Y2CoGa8 [P4/mmm]
functional: DFT-PBEsol
D(E) averaged from about 0.4 eV below to about 0.4 eV above EF: 0.365 states/eV per atom

tetragonal O₄TaTi [P4̄2₁m], -2.25% biaxial strain in the (001) plane, other dimensions held
functional: hybrid DFT (HSE06)
calculated band gap: 1.60 eV